First-principles data

Within PBE, V4Ni4GaSi3 (space group P-43m) is found to have a maximum spin magnetic moment on a single atom of 0.760 μ_B.